Calculated properties

At the r2SCAN level, Ca3Ga3SbSi2O14 (P321) shows a volume per atom of 12.3 Å^3/atom.
At the r2SCAN+rVV10 level, the (110) surface plane of SnS2 (I-42d) shows a surface energy per unit area of 0.48 J/m2.
At the PET-MAD level, the (110) surface of LaNiSi2 (Cmcm) shows a MLIP molecular adsorption energy of CH4 (MLIP-relaxed structures) of -0.31 eV.
According to r2SCAN, Rb3LaIrO6 (R-3c) has a bulk modulus B of 47 GPa.